Computed values

the reaction MoCl4* + BH2* → MoCl3* + BH2Cl* on Mo(321)
functional: r2SCAN+rVV10//rev-vdW-DF2
remark: the same calculation in rev-vdW-DF2 missed its lab check; the barrier may be too low, as DFT didn't follow the whole path; a much lower path may exist; only an estimate, as no saddle converged; a reactant or product has no intact minimum
activation energy relative to the separately adsorbed reactants: 2.17 eV

reaction Ru(dmpd)* + O* → Ru* + CH3C(CH2)CHC(CH2)(CH3)O* on Ru(10-15), dmpd: 2,4-dimethylpentadienyl
functional: r2SCAN+rVV10//rev-vdW-DF2
remark: the same calculation in rev-vdW-DF2 missed its lab check; a much lower path may exist; an earlier saddle may be higher
activation energy relative to the separately adsorbed reactants: 2.38 eV